UTa2O8 (space group C2/m) was studied in r²SCAN, where its volume equals 12.2 Å^3/atom.
Within r2SCAN+rVV10, KNa₂At₃ (space group #139) is found to have a Vzz at the K nucleus of 0.36 ×10²¹ V/m², a K quadrupolar asymmetry parameter ηQ of 0.00, a magnitude of e²qQ/h at the K site of 0.529 MHz, a highest K NQR frequency of 0.265 MHz, a Vzz at the Na nucleus of -0.177 ×10²¹ V/m² and a Na quadrupolar asymmetry parameter ηQ of 0.00.
Ni5Pd (space group Pmmn) was studied in r²SCAN, where its mean Ni Bader volume equals 10.7 Å3 and its mean Pd Bader volume equals 14.6 Å3.
Within r²SCAN, Hf₂Ni₃AuAl₂ (space group #156) is found to have an average interband ε₂ between 800 and 2500 nm of 25.
Within r²SCAN, Hf₂RhGa₂ (space group #127) is found to have a Ga 4p electron count per atom (filled states) of 2.4 and a barycentre of the filled part of the Ga 4p band referenced to the Fermi energy of -3.04 eV.
Within r²SCAN, Y₈InSn₅ (space group #82) is found to have a volume of 28.8 Å^3/atom.
Within r²SCAN, MgAuAl2 (space group Cmcm) is found to have a Vzz at the Mg nucleus of 2.07 ×10²¹ V/m², a Mg quadrupolar asymmetry parameter ηQ of 0.89, a magnitude of e²qQ/h at the Mg site of 9.95 MHz, a highest Mg NQR frequency of 2.68 MHz, a Vzz at the Al nucleus of -0.31 ×10²¹ V/m² and an Al quadrupolar asymmetry parameter ηQ of 0.93.
LiMg₂TcN₄ (space group #31) was studied in r2SCAN shifted to the HSE06 gap, where its refractive index n (λ → ∞) equals 2.41, its ε∞ equals 5.81, its index of refraction at 589 nm equals 2.58, its optical anisotropy Δn in the long-wavelength limit equals 0.007, its birefringence value (Δn) at λ = 589 nm equals 0.005 and its Abbe's number equals 10.